Calculated properties

- (112̄0) face of 4H-SiC, initially bare, after uptake of 3.7 Br per square nanometre, 1.07 nm² cell: r2SCAN+rVV10 (remark: this method missed its lab check on level shifts) highest occupied energy level in the top half of the slab with respect to vacuum -6.11 eV, lowest unoccupied state in the upper half of the slab, referenced to the vacuum level -5.16 eV
- bare (11̄02) surface of α-Al₂O₃, 1.22 nm² cell: r2SCAN+rVV10 highest occupied energy level in the top half of the slab with respect to vacuum -6.56 eV, lowest unoccupied state in the upper half of the slab, referenced to the vacuum level -1.76 eV